With PBE, we obtain for cubic Cr2GeO4 [Fd-3m, cubic] (remark: not the ground state) a density of 4.885 g/cm³, a mean distance to the nearest neighbour of 2.045 Å, a lattice constant a of 8.682 Å and a mean distance from the Cr site to its 6 nearest neighbours of 2.028 Å.